Simulation summary

Q: What does PBE0-D3(BJ)/SMD//B3LYP-D4 give for F⁻(aq) cleavage of Si-O in Si(CH2OH)(OH)2-OSiH3, a model cluster for a low-k film or a monolayer of silane (associative pathway, 3 additional explicit waters, etchant concentration 1 mol/L) (remark: this method missed its lab check; the change with temperature is unreliable)?
A: The per-bond log10 TST rate (rate in s⁻¹) for 1 M etchant at T = 80 °C is 3.3.

Q: What does optB88-vdW//rev-vdW-DF2 give for the reaction SiBr3CH3* → SiBr3* + CH3* on Si-terminated ZrSi2(021) (axes c < a < b) (remark: the same calculation in rev-vdW-DF2 missed its lab check; only an estimate, as no saddle converged; further bonds break past the saddle)?
A: The transition-state energy relative to the adsorbed reactant is 1.16 eV and the TS energy vs. gas-phase reactant is 0.54 eV.

Task: estimate the HSE06 ΔSCF result for an O atom (bonded to 1 Si at 1.66 Å and 2 Hf at 2.11 to 2.28 Å; 4.7 Å from the defect's centre; 0.4 Å into the amorphous SiO2 from the SiO2/HfO2 interface nearest the channel's upper face) at an O vacancy (charge 0; 0.5 Å into the amorphous SiO2 from the SiO2/HfO2 interface nearest the channel's upper face) in a stack of HfO2/SiO2 bilayer on (001) silicon (remark: atoms' shifts narrowly missed their lab check; one small model of the interface; a final state kept from drawing electrons into an empty level).
Answer: O 1s XPS chemical shift from the mean line inside the amorphous SiO2 on the top face of the channel in the defect-free stack -0.05 eV

Q: What does rev-vdW-DF2 give for the reaction H2* → 2 H* on H-precovered (11.7 nm⁻²), Al/Ir-terminated IrAl(110) (slab area 1.02 × 10⁻¹⁴ cm² per cell) (remark: this method missed its lab check on clean surfaces' barriers; the clean surface's value is doubtful; it binds differently on the clean surface)?
A: The change in transition-state energy from the clean surface, with both energies relative to the gas is 0.88 eV.

Q: What does rev-vdW-DF2 give for the transition state for diffusion of O into the Mo/Si-terminated tetragonal MoSi2(110) surface (the weakest-bound atom of a 9.3 O atoms/nm² adlayer (5 per cell), others kept on the surface, between its most stable site within 2.15 Å below the surface and that 2.15–4.3 Å deep) (remark: the saddle leads to a state with a displaced host atom)?
A: The maximal host-lattice displacement u_max produced jointly by all O atoms in the cell is 1.32 angstrom and the substrate deformation energy per supercell caused by all its O atoms is 3.76 eV.

Q: What does HSE06 on r²SCAN geometries give for the O atom (of those within 4 Å) whose 1s level changes most at an O vacancy (charge 0) in In-Ga-Zn oxide (amorphous, 2:1:1 metal atomic ratio) (remark: such values missed their lab check; a learned potential made the glass; some sites may ionize in a larger cell; some sites include a lasting rearrangement of the glass)?
A: The 33-site mean of the magnitude of C_Q = eQV_zz/h for O-17 is 3.35 MHz, the minimum magnitude of the ¹⁷O quadrupolar coupling constant C_Q over 33 sites is 1.81 MHz, the greatest magnitude of C_Q = e²qQ/h for ¹⁷O among 33 sites is 6.22 MHz, the 1σ scatter of absolute ¹⁷O C_Q values over 33 sites is 1.24 MHz and the average absolute quadrupolar coupling constant C_Q of O-17, 6 sites bonded to 2 In, 1 Ga and 1 Zn is 2.98 MHz.

Q: What does GGA-PBEsol give for an individual Mn adatom on Cu(100) at +1.5% (tensile) in-plane biaxial strain (remark: not checked against measurements)?
A: The minimum activation energy for surface diffusion by hopping is 0.538 eV and the exchange diffusion barrier with a surface atom is 0.732 eV.

Q: What does r²SCAN + T-matrix and Boltzmann transport give for P on Si's site in beta-Si3N4 (P63/m) (charge -3, P relaxed off the site, like an interstitial beside a vacancy, no free-carrier scattering, 1e20 defects/cm³, averaged over directions) (remark: this method missed its lab check on dopants that give free carriers; the defect's scattering is probably a little low; may not be converged in the phonon mesh; this method makes the pure crystal's conductivity far too high)?
A: The LTC at 300 K with the defect modelled solely by changes in interatomic force constants is 85.7 W m-1 K-1.

Task: estimate the HSE06//r²SCAN+rVV10 result for the removal of one surface atom as H2O(g) on restructured, hydroxylated tetragonal-phase SrTiO3(001) slab, SrO-terminated, with OH bridging pairs of Sr and lattice OH, with 5.0 HCl per square nanometre adsorbed (periodic surface cell, 1.21 nm² in area) (remark: not checked against measurements; a rebuilt layer, which a real surface needn't reach; an upper bound).
Answer: energy required for removal at the least strongly held site found, any ligands being taken from the surface 0.64 eV

Q: What does r²SCAN give for an O atom (bonded to 2 Ga and 2 Zn; to 2 Ga and 1 Zn without the defect; 3.69 Å from the defect) at an O vacancy (charge +2; the missing O was bonded to 1 In and 2 Ga; nearest metals In at 2.3 Å, Ga at 2.3 Å, Ga at 2.4 Å, In at 2.9 Å and In at 3.4 Å) in In-Ga-Zn oxide (amorphous, 3:2:1 metal atomic ratio) (remark: such values missed their lab check; a learned potential made the glass; includes a lasting rearrangement of the glass)?
A: The ¹⁷O quadrupole coupling constant (C_Q) is 2.81 MHz and the ηQ is 0.37.

Task: estimate the PBEsol on HSE06 geometries result for a Mg atom occupying a Hf lattice site complexed with a Ti atom occupying a Hf lattice site (Mg_Hf–Ti_Hf) in m-HfO2 (charge -1, spin 1/2, about C1 symmetry, nucleus: Ti with 7 O at 1.78 to 2.40 Å, part of the defect, 4.2 Å from the atom with the most spin) (remark: not checked against measurements; this charge is never the stable one).
Answer: quadrupole coupling constant eQV_zz/h for titanium-47 -22.0 MHz

Task: estimate the B3LYP-D4/C-PCM result for the first transition state in the aqueous oxidation of the Si-H bond of Si(SiH3)2F-H (a cluster model of silicon) by peracetic acid with HF (3 further explicit waters, etchant at 1 mol/L, its parts already together, multistep oxidation; at this point: Si-O forms and H transfer).
Answer: Si–H distance to the leaving group 1.485 angstrom, unsigned wavenumber of the imaginary mode 222 cm⁻¹, length of the forming Si–O bond 2.172 angstrom and ∠(incoming group···central atom–leaving group) 76 °

Task: estimate the r²SCAN result for interstitial H in Cu2O (Pn-3m) (charge +1, Cs symmetry, local vibrational mode: the 6th highest of 6 found about its light atoms, mostly of atoms other than the defect's H, in a phonon gap) (remark: its lab check passed, but had no case like this; the structure may be metastable in r2SCAN).
Answer: mode frequency (harmonic) 410 cm⁻¹, harmonic frequency with the defect's H replaced by D 403 cm⁻¹ and ω_harm (¹⁶O→¹⁸O, one O at 0.98 Å from defect H) 397 cm⁻¹

Task: estimate the harmonic transition-state theory on optB88-vdW//rev-vdW-DF2 result for the reaction Hf(CH3O)(MeCp)2(CH3)* → Hf(CH3O)(MeCp)(CH3)* + (MeCp)* on Hf/N-terminated HfN(100) (remark: the same calculation in rev-vdW-DF2 missed its lab check on barriers; only an estimate, as no saddle converged).
Answer: log10 of the forward rate constant in s⁻¹ at 200 °C 9.9, log10 of the forward rate constant in s⁻¹ at 300 °C 10.5, log10 of the forward rate constant in s⁻¹ at 400 °C 10.9, log10 of the backward rate constant in site⁻¹ s⁻¹ at 300 °C and unit coverages 1.0 and log10 γ at 300 °C, γ = reaction probability per gas-surface collision 0.0

Task: estimate the HSE06-D3(BJ)//r²SCAN+rVV10 result for the etch reaction 1/2 Ga2O3(s) + 3 HCl(g) + 2 PEt3(g) → GaCl3(PEt3)2(g) + 1.5 H2O(g) of bulk crystalline Ga2O3 (C2/m) (remark: only r2SCAN+rVV10 has a lab check's verdict).
Answer: net reaction energy per atom removed -2.58 eV

Task: estimate the DFT-LDA result for perovskite SrHfO3 with 6 Sn for Hf in 8 formula units (one quasi-random cell, stress-free, space group P-1, pseudocubic axes a ≤ b ≤ c, single domain at 0 K and fixed strain) (remark: not checked against measurements).
Answer: a-axis relative permittivity between −1 and +1 MV/cm 18.5, polarization change ΔP along a under an applied field of 1 MV/cm 1.55 μC/cm2 and energy storage density at 1 MV/cm along the a axis 0.77 J/cm³

Task: estimate the r²SCAN result for one He atom captured by the Mo monovacancy in MoN (Pnma) (He adjacent to 6 N and 4 Mo).
Answer: Bader charge on He -0.06 e and Bader atomic volume of helium 4.8 Å3

Q: What does GGA-PBEsol give for the band of the scissor of CH2 bonded to C and O (one mode per cell) at the reacting site after the step O-H* + SiMe3(OEt) → O-SiMe2(OEt)* + CH4 on α-cristobalite SiO2(101) with 4.9 single silanols per nm² (1.6 nm² cell) (remark: such values missed their lab check in r2SCAN+rVV10; the product may have lower forms)?
A: The harmonic normal-mode frequency is 1439 cm⁻¹.

Task: estimate the r²SCAN result for a Cl atom occupying a C lattice site complexed with a Ga atom occupying a Si lattice site (Cl_C–Ga_Si) in 4H-SiC (4H structure, charge state 0, at the silicon site coordinated by 4 C at 1.89 to 1.90 Å and the carbon site coordinated by 4 Si at 1.88 to 1.90 Å).
Answer: q_Bader(C) averaged over 2 atoms 4.0 Å from the defect center -2.79 e and Bader charge of one C atom 4.1 Å from the defect center -2.84 e

Q: What does r²SCAN give for an O atom (bonded to 4 Zn; to 5 Zn without the defect; 3.94 Å from the defect) at interstitial H (charge -1; as a hydroxyl; nearest metals Zn at 2.4 Å, Zn at 2.5 Å, Zn at 2.5 Å, Zn at 2.8 Å and Zn at 3.1 Å) in amorphous Ga-Zn-O with Ga:Zn = 1:5 (remark: such values missed their lab check; a learned potential made the glass; it may ionize in a larger cell; metals trap two of the electrons, and in HSE06 such forms are almost never as stable as charge +1; the sign means little, as η is near 1)?
A: The ¹⁷O quadrupole coupling constant (C_Q) is 3.48 MHz and the ηQ is 0.94.

Task: estimate the PBEsol on r²SCAN geometries result for amorphous ZrSiO4 with one added Mg atom (electron chemical potential at midgap) (remark: not checked against measurements; a learned potential made the glass).
Answer: q of the most stable charge state 2 e

Task: estimate the PBEsol + non-self-consistent spin-orbit coupling on rescaled r²SCAN geometries result for a freestanding 1.14-nm-thick (111)-oriented thin film of TaN (Fm-3m) (9 atomic planes thick, tantalum outermost on each side).
Answer: N(EF) 0.427 states/(eV atom)

Q: What does r²SCAN ΔSCF on r²SCAN+rVV10 geometries give for an O atom (in a molecule with no bond to the surface; bonded to C and Si; accepting 2 H bonds from O) of intact adsorbed SiMe3(OMe) on (2×1)-reconstructed Si(100) surface with one Si–OH and one Si–H per dimer, all Si–OH on the same side of the row (surface coverage 0.85 nm⁻²) (remark: not checked against measurements; the surface is metastable, as it has a lower form)?
A: The core-level O 1s binding-energy shift (relative to O bonded to C and Si in gaseous SiMe3(OMe)) is 0.11 eV, the initial-state part of the O 1s shift (relative to O bonded to C and Si in gaseous SiMe3(OMe)) is 1.57 eV and the final-state (screening) part of the O 1s shift (relative to O bonded to C and Si in gaseous SiMe3(OMe)) is -1.46 eV.

Task: estimate the rev-vdW-DF2 result for an ordered monolayer of the sulfonic acid C4H10O3S (R-SO3H → RSO3* + ½ H2, R = butyl) on clean Al(111) single-crystal surface (4.15 molecules per square nanometre, with 2 in the computational cell) (remark: this kind of calculation missed its lab check; such changes were mostly too negative; a thicker slab binds a little more weakly).
Answer: change in work function after coating (Δφ) -0.91 eV

Q: What does r²SCAN give for a He interstitial defect (He_i) in Ta2N (P-31m) (most stable position, He coordination: 3 Ta + 3 N)?
A: The Bader charge on He is -0.14 e and the Bader atomic volume of helium is 3.7 Å3.

Task: estimate the HSE06-D3(BJ) on r²SCAN+rVV10 geometries result for a bilayer of α-In2Se3-type Al2Te3 (fourfold side up) on α-In2Se3-type Al2Te3 (fourfold side down) midway between AbBcA BaCcB and AbBcA CbAaC stacking (site order: bottom to top, uppercase = anion) (remark: not checked against measurements; sensitive to the layer spacing, which this method didn't relax).
Answer: relative stacking energy (AbBcA BaCcB set to zero) 35.24 meV per unit cell

Q: What does B3LYP-D4/C-PCM give for acid hydrolysis of the Si–N bond in the silicon nitride cluster model SiF3-NHSiH3 by H3O⁺ in aqueous solution (no additional explicit waters, 1 M etchant, associative pathway) (remark: this method missed its lab check; with so few waters the barrier may be far off; ωB97M-V's Si-N barriers are far below those from measured etch rates)?
A: The G(top) − G(bottom) at 25 °C for the two points that set the ωB97M-V barrier is 92.1 kJ mol⁻¹.

Q: What does RPBE give for diffusion of the interstitial F along the Σ11 (113)[1-10] symmetric tilt grain boundary in fluorite CoSi2 (remark: not checked against measurements; some host atoms leave their sites in the lowest form; not relaxed in its magnetic state)?
A: The energy of the defect at the boundary minus that of the same defect in bulk CoSi2 is -1.55 eV.

Task: estimate the HSE06+rVV10 on r²SCAN+rVV10 geometries result for single Zn atom on suspended single-layer 1T-TiS2 with one V_S in the top face (remark: the same calculation in r2SCAN+rVV10 missed its lab check).
Answer: adsorption energy at the most stable site, relative to the isolated atom (positive = bound) 1.07 eV, ΔETS for atom permeation, referenced to the gas-phase atom 0.55 eV, lowest-energy-site energy with respect to an adatom on the pristine monolayer -0.37 eV and energy of the penetration transition state referenced to the adatom on the pristine sheet 1.25 eV

Q: What does HSE give for S on P's site next to a vacancy of Ga in zinc-blende GaP (F-43m) (charge -1, spin 1/2, about Cs symmetry, nucleus: S with 3 Ga at 2.34 to 2.35 Å, part of the defect, 3.77 Å from the atom with the most spin)?
A: The quadrupole coupling constant (QCC) eQV_zz/h for sulfur-33 is 18.5 MHz, the quadrupolar asymmetry parameter ηQ is 0.05, the site spin magnetisation (Voronoi-cell integration) is 0.004 electrons and the p-projected spin magnetization within the atom's PAW sphere is 0.002 electrons.

Q: What does GGA-PBEsol give for a cluster of 3 W atoms on the bare RuAl(110) surface (lowest-energy isomer identified, without surface reaction) (remark: the same calculation in r2SCAN+rVV10 missed its lab check)?
A: The Eb = [n E_adatom/slab − E_cluster/slab − (n − 1) E_slab]/n is 0.15 eV, the adatom detachment energy (one atom, final state an isolated adatom) is 0.22 eV, the excess energy per atom relative to the bulk metal is 1.80 eV and the per-atom atomization energy of the supported cluster, to free atoms and the bare surface is 7.34 eV.

Q: What does r²SCAN give for an O atom (bonded to 4 In; 3.62 Å from the defect) at an O vacancy holding one H (charge -1; as H on metal; the missing O was bonded to 4 In; nearest metals In at 1.7 Å, In at 2.3 Å, In at 2.4 Å, In at 2.7 Å and In at 3.2 Å) in amorphous In-Ga-O with In:Ga = 3:1 (remark: such values missed their lab check; a learned potential made the glass; it may ionize in a larger cell; metals trap two of the electrons, and in HSE06 such forms are almost never as stable as charge +1)?
A: The ¹⁷O quadrupole coupling constant (C_Q) is 2.71 MHz and the ηQ is 0.29.